Computed values

compound	space group	functional	remark	volume per atom [Å^3/atom]
CaAuAs	P63mc	r²SCAN	doubtful	22.5
tetragonal HfTiNbAu	P4mm	mBEEF	-	17.8